{"compound": "amorphous Si3N4 with 4.3 NH2 and 4.3 NH per nm²", "system": "inhibitor layer of acetylacetone (enol) (bound by Hacac + NH2* → C5H7O2* + NH3), 1.16 nm² cell", "method": "HSE06-D3(BJ)//r²SCAN+rVV10", "remark": "r2SCAN+rVV10 missed its lab check on layers' densities and losses; one patch of a glass that a learned potential made; the slab has a lower form; this layer may not form", "reaction energy per added molecule (from 0 to 0.9 per nm²) [eV]": -0.50, "reaction energy per added molecule (from 0.9 to 1.7 per nm²) [eV]": -0.34, "reaction energy per added molecule (from 1.7 to 2.6 per nm²) [eV]": -0.48, "reaction energy per added molecule (from 2.6 to 3.4 per nm²) [eV]": 0.11, "reaction energy per added molecule (from 3.4 to 4.3 per nm²) [eV]": 2.02}
{"compound": "amorphous SiO2 with 4.1 OH per nm²", "system": "inhibitor layer of pyridine (bound by pyridine → pyridine*), 1.45 nm² cell, 0.7 molecules per nm²", "method": "transition-state theory on rev-vdW-DF2//r²SCAN+rVV10", "remark": "r2SCAN+rVV10 missed its lab check on layers' densities and losses; one patch of a glass that a learned potential made; the slab has a lower form; this layer may not form", "log10 of the rate constant of molecular desorption in s⁻¹ (150 °C)": 4.1, "log10 of the rate constant of molecular desorption in s⁻¹ (250 °C)": 6.5, "log10 of the rate constant of molecular desorption in s⁻¹ (350 °C)": 8.1, "log10 of the rate constant of molecular desorption in s⁻¹ (450 °C)": 9.3}
{"compound": "wurtzite AlN with 16.7% Gd on the cation sublattice", "system": "ε = 0% (biaxial), (0001) film, Al40Gd8N48 SQS supercell, collective wurtzite-to-wurtzite inversion via the layered-hexagonal geometry", "method": "PBEsol", "spontaneous polarization (half the charge switched along c) [μC/cm²]": 120.2}
{"compound": "molybdenum", "space_group": "Im-3m", "system": "interstitial O diffusion", "method": "r²SCAN + harmonic transition-state theory", "remark": "this method missed its lab check on diffusivities; in at least one functional the barrier is too small to resolve; rough, as the barrier is comparable to kT", "log10 of the diffusivity in m²/s (100 °C)": -8.5, "log10 of the diffusivity in m²/s (400 °C)": -8.3, "log10 of the diffusivity in m²/s (800 °C)": -8.2, "activation energy of diffusion (Arrhenius slope at 400 °C) [eV]": 0.03, "log10 of the diffusion prefactor D0 in m²/s (400 °C)": -8.1}
{"compound": "TiAl3-type Ga3Hf", "system": "structure optimized with r2SCAN", "method": "LAK + Boltzmann transport with a constant relaxation time", "remark": "the same calculation in r2SCAN missed its lab check on Hall coefficients for a constant mean free path; the mean Hall coefficient's sign depends on the scattering that is assumed", "ordinary weak-field Hall coefficient at 295 K (negative if electron-like) (field along a) [×10⁻¹⁰ m³/C]": -0.526, "ordinary weak-field Hall coefficient at 295 K (negative if electron-like) (field along c) [×10⁻¹⁰ m³/C]": 0.574, "ordinary weak-field Hall coefficient at 295 K (negative if electron-like) (averaged over directions) [×10⁻¹⁰ m³/C]": -0.160}
{"compound": "Li-Ag-Sn compound Li2AgSn", "space_group": "F-43m", "system": "monocrystalline, zero surface specularity, mean over crystallographic orientations", "method": "RPBE + a Boltzmann size-effect model", "remark": "not checked against measurements; its bulk resistivity comes from a calculation that missed its lab check", "square-wire resistivity at 295 K (5 nm wide) [μΩ cm]": 35.3, "square-wire resistivity at 295 K (10 nm wide) [μΩ cm]": 22.9, "square-wire resistivity at 295 K (20 nm wide) [μΩ cm]": 16.6, "square-wire resistivity at 295 K (50 nm wide) [μΩ cm]": 13.0}
{"compound": "the gas-phase dissociation Si(tBu)Cl2⁺ → Si(tBu)Cl + Cl⁺", "method": "ωB97M-V//ωB97X-D3(BJ)", "remark": "not checked against measurements", "dissociation energy at 0 K [eV]": 9.42}
{"compound": "gaseous Ru(NH2)2", "system": "name: diamidoruthenium", "method": "CCSD(T)//ωB97X-D3(BJ)", "remark": "not checked against measurements; a ground state's spin is unsure", "vertical ionization energy [eV]": 7.39, "adiabatic ionization energy [eV]": 7.23, "vertical electron affinity [eV]": 0.78}
{"compound": "bixbyite indium sesquioxide", "space_group": "Ia-3", "system": "Cu at the In position, charge state -1, total spin 1/2, In site with CN = 6 (avg. In–O 2.19 Å), point group ≈ C2", "method": "r²SCAN on HSE06 geometries", "net spin on all the Cu atoms [electrons]": 0.68, "net spin on all the In atoms [electrons]": 0.00, "net spin on all the O atoms [electrons]": 0.33}
{"compound": "amorphous mixed oxide of indium, gallium and zinc in the atomic proportions 4:2:3", "system": "O atom (neighbours Ga at 1.86 Å (which has 4 O), In at 2.10 Å (6 O), In at 2.11 Å (6 O)), quenched sample #3, defects: none, rearranged to lower energy, broadening: 1 eV, energy calibration: measured ZnO peak", "method": "r²SCAN with half a core hole", "remark": "not checked against measurements; a learned potential made the glass", "peak cross-section of the O K-edge absorption (1st of 2 peaks) [Mb]": 0.90, "peak cross-section of the O K-edge absorption (2nd of 2 peaks) [Mb]": 1.14}
{"compound": "a-InGaZnO4 cooled at a rate of 270 × 10¹² K/s", "system": "O atom (neighbours Ga at 1.88 Å (which has 4 O), Zn at 1.98 Å (4 O), In at 2.11 Å (5 O)), defect-free quenched configuration #7", "method": "HSE06 ΔSCF on r²SCAN geometries", "remark": "not checked against measurements; a learned potential made the glass", "core-level O 1s binding-energy shift (relative to its element's mean in the defect-free film) [eV]": -0.06}
{"compound": "wurtzite ZnO with 25% Mg on the cation sublattice", "system": "unstressed, one Zn36Mg12O48 SQS, uniform polarity inversion across the flat-layer hexagonal state", "method": "PBEsol", "remark": "the same calculation in r2SCAN+rVV10 missed its lab check; real films switch at far lower fields", "intrinsic coercive field from the path's steepest slope (forward) [MV/cm]": 14.1, "intrinsic coercive field from the path's steepest slope (backward) [MV/cm]": 14.2}
{"compound": "amorphous mixed oxide of indium, gallium and zinc in the atomic proportions 10:1:1", "system": "O atom (bonded to 4 In; 2.73 Å from the defect) at an O vacancy holding one H (charge +1; as H on metal; the missing O was bonded to 3 In; nearest metals In at 1.9 Å, In at 2.2 Å, In at 2.8 Å, In at 3.3 Å and In at 3.6 Å)", "method": "LAK on r²SCAN geometries", "remark": "such values missed their lab check; a learned potential made the glass", "quadrupole coupling C_Q of ¹⁷O [MHz]": 2.04}
{"compound": "gaseous TiH3Cl⁺", "system": "doublet, rearranged, cation of: chlorotrihydridotitanium", "method": "ωB97X-D3(BJ)", "zero-point energy [eV]": 0.618, "lowest harmonic wavenumber [cm-1]": 182, "highest harmonic wavenumber [cm-1]": 4051}
{"compound": "CHCHO adsorbed on Ru(10-15)", "method": "rev-vdW-DF2", "remark": "this method missed its lab check", "formation energy (against CH4(g), H2O(g) and H2(g)) [eV]": 1.50}
{"compound": "aluminium phosphide", "space_group": "F-43m", "system": "non-dissociated 60° dislocation, Burgers vector 1/2⟨110⟩, line along ⟨110⟩, glide plane (111), core structure: shuffle set, with a fivefold column, dipole array with cores 18 Å apart", "method": "dielectric-dependent r²SCAN hybrid on r²SCAN geometries", "remark": "the same calculation in r2SCAN missed its lab check; depends a little on where the elastic correction puts the line", "core energy above that of the lowest structure in r2SCAN (mean of the Al and P cores) [eV/Å]": 0.140}
{"compound": "gas-phase dissociative electron attachment e⁻ + InCl(NEtMe) → InCl + NEtMe⁻", "method": "B2GP-PLYP-D3(BJ)//ωB97X-D3(BJ)", "remark": "not checked against measurements", "thermochemical threshold energy at 0 K [eV]": -0.03}
{"compound": "PCl2 + Cl⁻ channel of DEA to gaseous PCl3", "method": "ωB97M-V//ωB97X-D3(BJ)", "remark": "not checked against measurements", "thermochemical threshold energy at 0 K [eV]": -0.27}
{"compound": "reaction Si(CH3)(N(C(CH3)(NCH3))(CH3))* → SiN(C(CH3)(NCH3))(CH3)* + CH3* on Co(0001)", "method": "harmonic transition-state theory on RPBE//rev-vdW-DF2", "log10 of the forward rate constant in s⁻¹ (200 °C)": 0.6, "log10 of the forward rate constant in s⁻¹ (300 °C)": 2.8, "log10 of the forward rate constant in s⁻¹ (400 °C)": 4.3, "log10 of the backward rate constant in s⁻¹ (300 °C, per site at unit coverages)": 3.8}
{"compound": "silicon (100) surface in the 2×1 reconstruction with one chlorine atom bonded to each dimer atom", "system": "Cl atom (bonded to Si of the surface) of reacted ClF3 (split into Cl (on Si) and 3 × F (on Si)), adsorbed at a surface density of 0.85 × 10¹⁴ per cm²", "method": "r²SCAN+rVV10", "remark": "other products may be lower", "bond length Cl-Si (to the surface) [Å]": 2.09, "height above the adsorbate-free surface's top heavy atom [Å]": -1.5}
{"compound": "alpha-Al2O3", "space_group": "R-3c", "system": "Cd on Al's site, charge -1, no free-carrier scattering, 1e20 defects/cm³", "method": "PBEsol (partly with r²SCAN force constants) + T-matrix and Boltzmann transport", "remark": "the same calculation in r2SCAN missed its lab check on dopants that give free carriers; the defect's scattering is probably a little low", "mean phonon-defect scattering rate (2 THz) [ns⁻¹]": 2.3, "mean phonon-defect scattering rate (3 THz) [ns⁻¹]": 110, "mean phonon-defect scattering rate (4 THz) [ns⁻¹]": 290, "mean phonon-defect scattering rate (6 THz) [ns⁻¹]": 83, "mean phonon-defect scattering rate (8 THz) [ns⁻¹]": 100, "mean phonon-defect scattering rate (12 THz) [ns⁻¹]": 160}
{"compound": "interstitial H near the interface of Al2O3 on GaN(0001)", "system": "2.5 Å into the GaN from interface 1, the Ga face, (0001), of GaN against Al2O3, bonded to 1 N at charge +1, bonded to 2 Ga at charge -1", "method": "TASK", "remark": "one site in one model; its depth differs with its charge; the same calculation in HSE06 missed its lab check", "transition level above valence band of GaN (+1/-1) [eV]": 2.58}
{"compound": "t-BaTiO3(001) (space group P4mm) between TiC(001) electrodes in short circuit", "system": "17 cation planes thick, ending in TiO2, rock-salt TiC strained to fit the film, abrupt single-domain model, at the interface that the polarization points toward", "method": "r²SCAN+rVV10", "remark": "not checked against measurements; the electrode is strained by up to 8.2%", "distance from the film's outermost cations to the electrode's first plane [Å]": 2.16, "buckling of the electrode's first plane [Å]": 0.24, "Bader charge of the nearer half of the electrode [e/nm²]": 1.18, "mean Bader charge of the film's outermost O [e]": -1.28, "greatest height of the film's O beyond its outermost cations [Å]": 0.01}
{"compound": "polar orthorhombic (Pca21) ZrO2 with Mg on 3.12% of the cation sites and compensating vacancies on 1.56% of the O sites", "system": "film orientation (111), biaxial strain +1%, one Zr31MgO63 SQS, switching path: uniform, via Pbcm, oxygen through the cation planes", "method": "PBEsol", "remark": "not checked against measurements", "switching barrier [meV per formula unit]": 136.0, "energy of the reversed state relative to the start, with the dopants left in place [meV per formula unit]": -0.6, "spontaneous polarization (half the charge switched along c) [μC/cm²]": 67.0}
{"compound": "amorphous mixed oxide of indium, gallium and zinc in the atomic proportions 5:1:6", "system": "In atom (bonded to 5 O at 2.09 to 2.18 Å), defect-free quenched configuration #1", "method": "r²SCAN with semicore states", "remark": "such values missed their lab check, which had only other elements; a learned potential made the glass", "quadrupole coupling C_Q of ¹¹⁵In [MHz]": 141}
{"compound": "amorphous indium gallium oxide with an atomic In:Ga ratio of 2:1", "system": "Ga atom (bonded to 4 O; 3.76 Å from the defect) at interstitial H (charge -1; as H on metal; nearest metals Ga at 1.8 Å, In at 1.8 Å, In at 2.9 Å, Ga at 3.0 Å and Ga at 3.3 Å)", "method": "HSE06 on r²SCAN geometries", "remark": "such values missed their lab check; a learned potential made the glass; usually not the lowest form at this charge", "quadrupole coupling C_Q of ⁷¹Ga [MHz]": 16.9}
{"compound": "aqueous [In(C6H6NO6)(H2O)3]", "system": "capped octahedral, singlet, ligand bound by 1 amine N and 3 carboxyl O; ligand, in any protonation state: nitrilotriacetate", "method": "B3LYP-D4/C-PCM with no outer waters", "O-H bond length of the most positive H [Å]": 0.972, "zero-point energy [kJ/mol]": 539.4, "coordination number of In": 7}
{"compound": "copper", "space_group": "Fm-3m", "system": "brittle cleavage along a (111) sheet of Sb solutes occupying Cu lattice sites, Γ_Sb = 4.52 nm⁻² (1 per 4 primitive 2D cells), cell charge q = 0, cut between atomic planes spaced by 2.06 Å, post-cleavage state with Sb on the geometry-optimized surface", "method": "r2SCAN", "Bader charge of Sb [e]": 0.00, "shortest Sb-Cu distance [Å]": 2.651, "height of Sb above the outermost host atom [Å]": 0.80}
{"compound": "tantalum mononitride", "space_group": "P-6m2", "system": "isolated [2-1-10] nanowire with a diameter of 0.61 nm, made, periodic Ta4N4 cell of 8 atoms, current parallel to the wire, at 300 K", "method": "r2SCAN", "remark": "not checked against measurements; magnetic here, unlike the bulk, perhaps spuriously", "ballistic conductance [G₀]": 3.00, "ballistic conductance per cross-sectional area [×10¹⁵ S/m²]": 0.791, "ratio to the bulk's ballistic conductance per area": 22.1, "ratio to the bulk's conductivity (at the same constant relaxation time)": 25.0, "share of the ballistic conductance in the better-conducting spin channel [%]": 50}
{"compound": "gaseous Zr(SH)2⁻", "system": "doublet, anion of: bis(sulfanyl)zirconium", "method": "ωB97X-D3(BJ)", "Hirshfeld charge on the Zr atom [e]": -0.23, "Hirshfeld charge on each sulfanyl ligand [e]": -0.38, "Hirshfeld spin population on the Zr atom": 0.97, "Hirshfeld spin population on each sulfanyl ligand": 0.01}
{"compound": "gas-phase EI fragmentation WHF + e⁻ → [WF]⁺ + H + 2e⁻", "method": "ωB97M-V//ωB97X-D3(BJ)", "remark": "not checked against measurements", "thermochemical threshold energy at 0 K [eV]": 11.10}
{"compound": "a free-standing (111) film of 3 cation layers cut from polar orthorhombic (Pca21) HfO2", "system": "polar axis c, with 4 × (O replaced by 2 F) on each face per 45 Å² cell, faces named by its polarization as cut", "method": "one-shot HSE06 on r²SCAN+rVV10 orbitals and geometries", "remark": "not checked against measurements; the film left that phase as it relaxed, and what it became depends on the search; the k-mesh can miss a band edge", "ionisation energy (polarization's positive face) [eV]": 9.87, "ionisation energy (polarization's negative face) [eV]": 9.44, "electron affinity (polarization's positive face) [eV]": 3.60, "electron affinity (polarization's negative face) [eV]": 3.18, "calculated band gap (counting any surface states) [eV]": 6.26}